First-principles data

InGa2NAs2 (space group Imm2), +3.38% shear strain between [100] and [001] by GGA-PBEsol -> calculated bandgap 0.00 eV
CaAs2 (space group Cmcm) by SevenNet-0 (machine-learned potential) (remark: doubtful: it relaxed to a cell whose proportions differ from the given one's by over 8%) -> relative total energy (P21/m phase taken as zero) 29.21 meV/atom
HfTaTi2N4 (space group I4/mmm) by PET-OMAD-S (machine-learned potential) -> Voigt–Reuss–Hill shear modulus 138.3 GPa, E_VRH 356.4 GPa, elastic stiffness coefficient c11 602.8 GPa, elastic stiffness coefficient c12 121.3 GPa, elastic stiffness coefficient c13 113.6 GPa, elastic stiffness coefficient c33 622.7 GPa
CdSe (space group Fm-3m) by DFT-LDA -> average DOS within approximately ±0.2 eV of the Fermi level 0.318 states/eV per atom, average electron speed at the Fermi level 4.575 10⁵ m/s
Mg4BiPN6 (space group Cm) by TASK -> electron effective mass m* 0.53 mₑ
SrMoF6 (space group R-3) by optB88-vdW -> average DOS within approximately ±0.2 eV of the Fermi level 0.965 states/eV per atom, spin polarisation in the vicinity of the Fermi level 100 %, largest single-site spin moment (m_max) 1.710 μB
AgSiF6 (space group P-1) by r2SCAN meta-GGA -> calculated bandgap 0.00 eV
Ca2CdWO6 (space group I4/m), at 6 GPa by DD-PBE0 -> calculated bandgap 4.80 eV
Mg2Zn3CdSe4Te2 (space group Cm) by GGA-PBEsol -> electron effective mass m* 0.09 mₑ
CdAg2ZrS4 (space group I-4), on the lattice of CdAg2TiS4 by WC -> calculated minimum vertical band gap 1.931 eV
CaCu2Sn (space group R-3m), on the lattice of CaPd2Sn by r2SCAN meta-GGA (remark: doubtful) -> average electron speed at the Fermi level 8.576 10⁵ m/s
IrSF (space group P3m1), at 4 GPa by HSE06+D3 -> calculated minimum vertical band gap 3.199 eV